Simulation summary

crystal, symmetry, theory, result
Li₃Dy₃Si₂Ge, P6̄2m, DFT (PBEsol), N(E) within ~0.2 eV of EF 2.647 states/eV per atom; spin polarization near the Fermi level -89.26 %; largest local magnetic moment (spin contribution) 4.770 μB
C18H19I2FeN6O3S2, Cc, HSE06 hybrid DFT, net spin moment 0.1 μB per atom